PBEsol at r2SCAN's lattice run on diamond cubic Si [Fd-3m], complex of substitutional Au and a F interstitial defect, charge +1, Cs but nearly C3v symmetry, local vibrational mode: the only one found about its light atoms, mainly a stretch of Si-F (remark: further local modes may be missing) finished: vibrational wavenumber in the harmonic approximation using a cell with 64 sites and a single k point = 768 1/cm
GGA-PBEsol run on α-cristobalite SiO2(101) with 4.9 single silanols per nm², band of the rock of SiH3 bonded to O (2 modes per cell) at the reacting site before the step O-SiH3* + H2O → O-SiH2(OH)* + H2 (earlier: SiH3(NiPr2) binds at O-H and loses NiPr2 as HNiPr2), 1.6 nm² cell (remark: such values missed their lab check in r2SCAN+rVV10) finished: intensity-weighted band center in the harmonic approximation = 706 1/cm